Q: What does r2SCAN give for orthorhombic Sc2Ga3 (Fdd2)?
A: The plasma energy is 3.13 eV, the root-mean-square Fermi velocity is 3.23 ×10⁵ m/s, the electrical resistivity times electron MFP is 17.5 ×10⁻¹⁶ Ω m², the lowest free-carrier plasma energy is 2.40 eV, the Drude plasma energy (maximum over directions) is 3.50 eV and the resistivity–mean free path product along the best axis is 14.3 ×10⁻¹⁶ Ω m².

Q: What does r2SCAN give for monoclinic Ni5As4 (C2/m)?
A: The plasma energy is 3.93 eV, the root-mean-square Fermi velocity is 3.97 ×10⁵ m/s, the electrical resistivity times electron MFP is 13.6 ×10⁻¹⁶ Ω m², the lowest free-carrier plasma energy is 3.22 eV, the Drude plasma energy (maximum over directions) is 4.56 eV and the resistivity–mean free path product along the best axis is 10.6 ×10⁻¹⁶ Ω m².

Task: estimate the r2SCAN result for tetragonal TiAuGa2 (P4/mmm).
Answer: plasma energy 4.88 eV, root-mean-square Fermi velocity 5.56 ×10⁵ m/s, electrical resistivity times electron MFP 12.6 ×10⁻¹⁶ Ω m², lowest free-carrier plasma energy 4.72 eV, Drude plasma energy (maximum over directions) 5.18 eV and resistivity–mean free path product along the best axis 10.8 ×10⁻¹⁶ Ω m²

Task: estimate the r2SCAN+rVV10 result for monoclinic HfTaSe4 (C2/m).
Answer: plasma energy 3.49 eV, root-mean-square Fermi velocity 5.70 ×10⁵ m/s, electrical resistivity times electron MFP 23.5 ×10⁻¹⁶ Ω m², lowest free-carrier plasma energy 1.12 eV, Drude plasma energy (maximum over directions) 4.47 eV and resistivity–mean free path product along the best axis 14.9 ×10⁻¹⁶ Ω m²

Task: estimate the r2SCAN result for TaNbInC (P-3m1).
Answer: plasma energy 4.30 eV, root-mean-square Fermi velocity 5.17 ×10⁵ m/s, electrical resistivity times electron MFP 15.1 ×10⁻¹⁶ Ω m², lowest free-carrier plasma energy 3.01 eV, Drude plasma energy (maximum over directions) 4.82 eV and resistivity–mean free path product along the best axis 12.5 ×10⁻¹⁶ Ω m²

Task: estimate the r2SCAN+rVV10 result for monoclinic Pb2U3Se8 (C2/m).
Answer: plasma energy 0.63 eV, root-mean-square Fermi velocity 1.18 ×10⁵ m/s, electrical resistivity times electron MFP 174 ×10⁻¹⁶ Ω m², lowest free-carrier plasma energy 0.12 eV, Drude plasma energy (maximum over directions) 0.97 eV and resistivity–mean free path product along the best axis 90.9 ×10⁻¹⁶ Ω m²

Task: estimate the r2SCAN result for monoclinic Mg2Ir2Si (C2/c).
Answer: plasma energy 2.06 eV, root-mean-square Fermi velocity 3.99 ×10⁵ m/s, electrical resistivity times electron MFP 51.4 ×10⁻¹⁶ Ω m², lowest free-carrier plasma energy 1.68 eV, Drude plasma energy (maximum over directions) 2.53 eV and resistivity–mean free path product along the best axis 34.9 ×10⁻¹⁶ Ω m²

Q: What does r2SCAN give for tetragonal MgIn19 (P4/mmm)?
A: The plasma energy is 8.06 eV, the root-mean-square Fermi velocity is 12.4 ×10⁵ m/s, the electrical resistivity times electron MFP is 10.0 ×10⁻¹⁶ Ω m², the lowest free-carrier plasma energy is 7.54 eV, the Drude plasma energy (maximum over directions) is 8.30 eV and the resistivity–mean free path product along the best axis is 9.50 ×10⁻¹⁶ Ω m².

Task: estimate the r2SCAN result for tetragonal Y2Au3Al4Ge (P-4m2).
Answer: plasma energy 4.73 eV, root-mean-square Fermi velocity 7.17 ×10⁵ m/s, electrical resistivity times electron MFP 16.8 ×10⁻¹⁶ Ω m², lowest free-carrier plasma energy 3.18 eV, Drude plasma energy (maximum over directions) 5.34 eV and resistivity–mean free path product along the best axis 13.5 ×10⁻¹⁶ Ω m²

Task: estimate the r2SCAN result for tetragonal CaLa6Y (P4/mmm).
Answer: plasma energy 1.78 eV, root-mean-square Fermi velocity 2.57 ×10⁵ m/s, electrical resistivity times electron MFP 44.6 ×10⁻¹⁶ Ω m², lowest free-carrier plasma energy 1.59 eV, Drude plasma energy (maximum over directions) 1.87 eV and resistivity–mean free path product along the best axis 40.8 ×10⁻¹⁶ Ω m²

Task: estimate the r2SCAN result for monoclinic MgCoSn3 (C2/m).
Answer: plasma energy 3.04 eV, root-mean-square Fermi velocity 4.67 ×10⁵ m/s, electrical resistivity times electron MFP 26.5 ×10⁻¹⁶ Ω m², lowest free-carrier plasma energy 2.65 eV, Drude plasma energy (maximum over directions) 3.35 eV and resistivity–mean free path product along the best axis 21.0 ×10⁻¹⁶ Ω m²

Task: estimate the r2SCAN result for LaCo3Ni2 (P6/mmm).
Answer: plasma energy 4.29 eV, root-mean-square Fermi velocity 3.33 ×10⁵ m/s, electrical resistivity times electron MFP 10.6 ×10⁻¹⁶ Ω m² and charge-current spin polarization P_j 20 %

Task: estimate the r2SCAN result for tetragonal Na2Sr2Zn (I4/mmm).
Answer: plasma energy 3.24 eV, root-mean-square Fermi velocity 5.87 ×10⁵ m/s, electrical resistivity times electron MFP 29.6 ×10⁻¹⁶ Ω m², lowest free-carrier plasma energy 3.00 eV, Drude plasma energy (maximum over directions) 3.69 eV and resistivity–mean free path product along the best axis 23.8 ×10⁻¹⁶ Ω m²

Q: What does r2SCAN+U give for cubic YNi7O12 (Im-3)?
A: The plasma energy is 2.61 eV, the root-mean-square Fermi velocity is 3.93 ×10⁵ m/s, the electrical resistivity times electron MFP is 31.2 ×10⁻¹⁶ Ω m² and the charge-current spin polarization P_j is 100 %.

Q: What does r2SCAN give for triclinic TaPd4Cu5 (P-1)?
A: The plasma energy is 3.77 eV, the root-mean-square Fermi velocity is 4.27 ×10⁵ m/s, the electrical resistivity times electron MFP is 15.9 ×10⁻¹⁶ Ω m², the lowest free-carrier plasma energy is 3.29 eV, the Drude plasma energy (maximum over directions) is 4.52 eV and the resistivity–mean free path product along the best axis is 11.0 ×10⁻¹⁶ Ω m².

Q: What does r2SCAN give for La2Ir3Sn (R-3m)?
A: The plasma energy is 4.09 eV, the root-mean-square Fermi velocity is 4.43 ×10⁵ m/s, the electrical resistivity times electron MFP is 14.0 ×10⁻¹⁶ Ω m², the lowest free-carrier plasma energy is 3.60 eV, the Drude plasma energy (maximum over directions) is 4.91 eV and the resistivity–mean free path product along the best axis is 10.5 ×10⁻¹⁶ Ω m².